hexagonal BN, N monovacancy, at the measured lattice, charge 0, spin 1/2, about Cs symmetry, nucleus: N with 3 B at 1.44 to 1.45 Å, 4.38 Å from the atom with the most spin, mean of 2 alike by PBEsol on HSE06 geometries -> ¹⁴N isotropic hyperfine coupling constant 1.55 MHz, b(¹⁴N) in A∥ = a + 2b 0.43 MHz, ¹⁴N nuclear quadrupole coupling constant 0.15 MHz, N↑ − N↓ in the atom's Voronoi cell 0.009 electrons
beta-Si3N4 in P63/m, vacancy of N, charge +2, spin 1/2, on the N site with 3 Si at a mean 1.73 Å, about Cs symmetry, nucleus: N with 3 Si at 1.68 to 1.76 Å, 4.71 Å from the atom with the most spin by PBEsol on HSE06 geometries (remark: this charge is never the stable one) -> ¹⁴N isotropic hyperfine coupling constant 11.2 MHz, b(¹⁴N) in A∥ = a + 2b 2.00 MHz, ¹⁴N nuclear quadrupole coupling constant -1.77 MHz, N↑ − N↓ in the atom's Voronoi cell 0.042 electrons
wurtzite AlN in P63mc, C at the N position, charge 0, spin 1/2, about Cs symmetry, nucleus: N with 4 Al at 1.89 to 1.92 Å, 3.08 Å from the atom with the most spin by HSE -> ¹⁴N isotropic hyperfine coupling constant 7.61 MHz, b(¹⁴N) in A∥ = a + 2b 3.36 MHz, ¹⁴N nuclear quadrupole coupling constant 0.46 MHz, quadrupolar asymmetry parameter η_Q 0.33, N↑ − N↓ in the atom's Voronoi cell 0.061 electrons, s-projected spin magnetization within the atom's PAW sphere 0.003 electrons
sinoite (Si2N2O), P at the Si position, charge -2, spin 1/2, about C1 symmetry, nucleus: N with 2 Si at 1.63 Å, 2.68 Å from the atom with the most spin by PBEsol on HSE06 geometries (remark: this charge is never the stable one) -> ¹⁴N isotropic hyperfine coupling constant 24.0 MHz, b(¹⁴N) in A∥ = a + 2b 3.98 MHz, ¹⁴N nuclear quadrupole coupling constant 0.91 MHz, N↑ − N↓ in the atom's Voronoi cell 0.091 electrons
hexagonal GaN, N interstitial, charge +1, spin 1, about Cs symmetry, nucleus: N with 4 Ga at 1.90 to 1.96 Å, 2.85 Å from the atom with the most spin, mean of 2 alike by r2SCAN on HSE06 geometries (remark: in a test radical the isotropic part was over 25% off the all-electron value) -> ¹⁴N isotropic hyperfine coupling constant 3.89 MHz, b(¹⁴N) in A∥ = a + 2b 0.93 MHz